Calculations on Ge3 In1 Rh2 (space group Fmm2) with PET-MAD-S 1.6 (machine-learned potential) yield a ΔE_f of -0.26 eV per atom.

With PBEsol, we obtain for La1 O6 Y3 (space group Cm) (+1.6% uniaxial strain parallel to [001]) a mean atomic volume of 14.0 Å³ per atom.

With GW (G0W0 from PBEsol), we obtain for cubic CsSnBr3 (space group Pm-3m) a calculated E_g of 1.14 eV.

With HSE06, we obtain for Ga2ScB3N6 (space group P3m1) a calculated E_g of 2.55 eV.

With PET-OMAD-S (machine-learned potential), we obtain for Al2 C3 Zr5 (space group R-3m) a Voigt–Reuss–Hill shear modulus of 83.34 GPa, an E_VRH of 204.2 GPa, a C11 of 251.3 GPa, a C12 of 75.38 GPa, a C13 of 67.64 GPa and a C33 of 198.1 GPa.

With PBEsol, we obtain for Mg1 S1 Se1 Zn1 (space group P3m1) (external pressure of 1.5 GPa) a calculated smallest direct gap of 1.938 eV.

Calculations on Ni1 Pd1 Pt1 Ru1 (space group Pmmm) (constrained to the FePtPdNi lattice) with r²SCAN yield a DOS near E_F (about ±0.2 eV) of 1.200 states/eV per atom, a spin polarization ratio near the Fermi energy of -39.97 % and a largest local spin magnetic moment μ_spin of 1.458 Bohr magnetons.

With PBEsol, we obtain for Ba1 Nb3 O6 (space group R3m) (+0.5% uniaxial strain parallel to [0001]) an average lateral strain of -0.051 %.

Calculations on Ca1 Cd1 F2 H2 (space group Cmmm) with PBE+D3(BJ) yield an electron band mass of 0.45 m_e.

Calculations on Cd2 Te3 Zn1 (space group Imm2) with bond-order (force field) (remark: without LO-TO splitting) yield a highest Γ-point phonon frequency of 233 cm-1.

Calculations on Co1 Ni2 (space group P-3m1) ([1-100]–[0001] shear strain: +6.75%) with PET-OMat-S (machine-learned potential) yield an energy relative to the unstrained structure of 11.53 meV per atom and a shear stress of 4.802 GPa.

With PBEsol+D3, we obtain for Cd1 Mg1 O4 Zn2 (space group Amm2) (-1.2% biaxial strain parallel to (001)) a calculated smallest direct gap of 0.734 eV.